DFT results

HSE06 ΔSCF on r2SCAN geometries gives the $\mathrm{F_{O}}$ defect in quartz (SiO$_2$) (P3$_2$21) (charge -1, atom: F with 1 Si at 1.72 Å, part of the defect) (remark: such values missed their lab check, which had only other elements) a ΔE$_B$(F 1s) relative to F_O (q = +1) of -7.22 eV.